SiO2 (space group Pnma), at 8 GPa | PBE+D3(BJ) | enthalpy difference with respect to the Ibam structure -310.8 meV per atom